{"compound": "Mo", "space_group": "Im-3m", "system": "atomic S_ads on the (110) face, unreconstructed vicinal (5 4 -1) surface, steps along [1-11], terrace width 11.5 Å, one S per 8.1 Å of step length, S at a step site coordinated to 2 terrace and 1 step-foot Mo atoms", "method": "DFT (PBEsol)", "remark": "not checked against measurements; on a coarse k-mesh; may be a saddle", "energy above the most favorable binding site at the step [eV]": 0.21}
{"compound": "Ir", "space_group": "Fm-3m", "system": "adsorbed atomic N on the (111) surface, unreconstructed, with the B step (close-packed, with a triangular microfacet), on the vicinal (332) surface with terraces 12.5 Å wide, one N per 8.1 Å of step, with N at the step, bonded to 1 Ir of the terrace, 1 Ir of the step's edge and 2 Ir of the step's foot", "method": "DFT (PBEsol)", "remark": "not checked against measurements; on a coarse k-mesh; may be a saddle", "energy above the most favorable binding site at the step [eV]": 0.91}